First-principles data

W3MoS4Te4 in Pm, +3% uniaxial strain along [010], other dimensions held by LDA → density of electronic states g(E) within roughly 0.4 eV on either side of the Fermi level 0.321 states/eV per atom, energy relative to the unstrained structure 9.966 meV/atom, uniaxial stress (tension positive) 4.677 GPa
monoclinic PdAu4Cu3Sn4 in C2/m, monoclinic, [010] axis strained uniaxially by +1.6% by WC → density of electronic states g(E) within roughly 0.4 eV on either side of the Fermi level 0.355 states/eV per atom
rhombohedral Ru2Co2NiSi10 in R3m, rhombohedral by PBE → density of electronic states g(E) within roughly 0.4 eV on either side of the Fermi level 0.353 states/eV per atom
Hf4AlN3 in P63/mmc by PBEsol → density of electronic states g(E) within roughly 0.4 eV on either side of the Fermi level 0.221 states/eV per atom
ZrWO2 in P-6 by PBE → density of electronic states g(E) within roughly 0.4 eV on either side of the Fermi level 0.582 states/eV per atom
TaVN2 in P-6m2, P-6m2 order with 100% unlike pairs by optB88-vdW → density of electronic states g(E) within roughly 0.4 eV on either side of the Fermi level 0.597 states/eV per atom, E − E(P3m1 ordering) -10.31 meV/atom
trigonal Ta3Nb5N8 in P3m1, trigonal, biaxially strained by -1.6% in the (0001) plane by PBEsol → density of electronic states g(E) within roughly 0.4 eV on either side of the Fermi level 0.095 states/eV per atom, energy relative to the unstrained structure 14.27 meV/atom, mean in-plane stress σ∥ (positive = tensile) -13.49 GPa
tetragonal RbRu4O8 in I4/m, tetragonal, biaxially strained by +1.2% in the (001) plane by PBE → density of electronic states g(E) within roughly 0.4 eV on either side of the Fermi level 0.662 states/eV per atom
TaTiN2 in Pmm2 by LDA → density of electronic states g(E) within roughly 0.4 eV on either side of the Fermi level 0.572 states/eV per atom, highest spin magnetic moment among all atomic sites 0.000 Bohr magnetons
CoNiSi4 in R-3m by LDA → density of electronic states g(E) within roughly 0.4 eV on either side of the Fermi level 0.210 states/eV per atom
TiMnS4 in P21/c by PW91 → density of electronic states g(E) within roughly 0.4 eV on either side of the Fermi level 0.704 states/eV per atom, spin polarization around the Fermi energy -15.52 %, highest spin magnetic moment among all atomic sites 1.830 Bohr magnetons
orthorhombic V2RuCoGe2 in Pmn21, orthorhombic by LDA → density of electronic states g(E) within roughly 0.4 eV on either side of the Fermi level 1.018 states/eV per atom
monoclinic Hf4ZrW3C8 in Cm, monoclinic, biaxially strained by +2.4% in the (001) plane by PBEsol → density of electronic states g(E) within roughly 0.4 eV on either side of the Fermi level 0.273 states/eV per atom, mean in-plane stress σ∥ (positive = tensile) 13.52 GPa
hexagonal MoP2 in P63/mmc, hexagonal by rSCAN → density of electronic states g(E) within roughly 0.4 eV on either side of the Fermi level 0.728 states/eV per atom
cubic SrSn2 in P4332, cubic by PBE+D3(BJ) → density of electronic states g(E) within roughly 0.4 eV on either side of the Fermi level 0.267 states/eV per atom
Ta7WC6Si2 in Cm by PBE → density of electronic states g(E) within roughly 0.4 eV on either side of the Fermi level 0.381 states/eV per atom
orthorhombic Sb3O7F in Cmmm, orthorhombic, (010)-plane biaxial strain: +2%, cell clamped out of plane by PBE → density of electronic states g(E) within roughly 0.4 eV on either side of the Fermi level 0.115 states/eV per atom, energy relative to the unstrained structure 12.65 meV/atom, mean in-plane stress σ∥ (positive = tensile) 7.757 GPa
orthorhombic Pd4GeSi in Pmmn, orthorhombic, pressurized to 2 GPa by PBE → density of electronic states g(E) within roughly 0.4 eV on either side of the Fermi level 0.464 states/eV per atom
tetragonal Mo5Si3, biaxially strained by +0.5% in the (001) plane by PBE → density of electronic states g(E) within roughly 0.4 eV on either side of the Fermi level 0.659 states/eV per atom, energy relative to the unstrained structure 1.010 meV/atom, mean in-plane stress σ∥ (positive = tensile) 2.423 GPa
tetragonal MnFe2Ni9 in P4/mmm, tetragonal by PBE → density of electronic states g(E) within roughly 0.4 eV on either side of the Fermi level 0.809 states/eV per atom, spin polarization around the Fermi energy -33.32 %, highest spin magnetic moment among all atomic sites 3.122 Bohr magnetons
orthorhombic MoSnSe4 in Imma, orthorhombic by RPBE → density of electronic states g(E) within roughly 0.4 eV on either side of the Fermi level 0.540 states/eV per atom
trigonal In2Al4As4BiP in P3m1, trigonal, pressurized to 3 GPa by LDA → density of electronic states g(E) within roughly 0.4 eV on either side of the Fermi level 0.149 states/eV per atom
trigonal InB4AlN6 in P3m1, trigonal by PBEsol → density of electronic states g(E) within roughly 0.4 eV on either side of the Fermi level 0.078 states/eV per atom
trigonal PbSi5C5Sn in P3m1, trigonal, pressurized to 1 GPa by vdW-DF-C09 (remark: doubtful) → density of electronic states g(E) within roughly 0.4 eV on either side of the Fermi level 0.129 states/eV per atom